crystal & symmetry & system & theory & remark & surface energy per unit area [J/m²] \\
\hline
ZnGeTe₂ & P3m1 & (112̄1) face & r2SCAN+rVV10 & - & 0.46 \\
MgHf3B8 & P6/mmm & (20-21) surface & r2SCAN & - & 2.78 \\
chromium tantalum sulfide Cr₃Ta₉S₁₆ & P3̄m1 & (101̄2) face & r2SCAN & - & 1.10 \\
B₈SbAs₅P₂ & Pm & (001) face & r2SCAN & - & 1.26 \\
rubidium lanthanum tantalum oxide RbLaTa₂O₇ & P4/mmm & (001) face & r2SCAN & may be polar & 1.31 \\
V-Tc-Ru compound V₆TcRu & I4/mmm & (100) face & r2SCAN & - & 3.11 \\
barium magnesium aluminum nitride BaMg₂Al₂N₄ & P4/m & (100) face & r2SCAN & - & 1.32 \\
chromium vanadium nitride Cr₂V₄N₇ & P6̄m2 & (101̄0) face & r2SCAN & - & 2.71 \\
In3GaO6 & Ia-3 & (332) surface & r2SCAN & - & 1.13 \\
Ba₁₂Zn₁₁PdZr₂S₂₈ & P1 & (001) face & r2SCAN & may be polar & 0.58 \\
Zr-Pt-In compound Zr₅Pt₂In₄ & Pbam & (710) face & r2SCAN & - & 1.61 \\
Y₆CdTcSi₈O₂₈ & P1 & (101) face & r2SCAN & - & 1.17 \\
Sc2ZrN & Immm & (001) surface & r2SCAN & - & 1.39 \\
Na₈Al₆HSi₆O₂₆F & P1 & (11̄0) face & r2SCAN & - & 1.08 \\
Be2SiS2Br4 & Fdd2 & (110) surface & r2SCAN & - & 0.18 \\
ScNi4Si & Cccm & (010) surface, no spin & r2SCAN & - & 2.02 \\